Calculated properties

(131) Co1 Pd5 surface (No. 65), Co1 Pd5-terminated, with Co1 Pd5 beneath / r2SCAN meta-GGA / half the trace of the surface stress tensor (tensile positive): 2.1 N/m
W3Al (Pm-3n), (100) surface, ending in half a plane of W over W2Al / r2SCAN meta-GGA / half the trace of the surface stress tensor (tensile positive): 2.6 N/m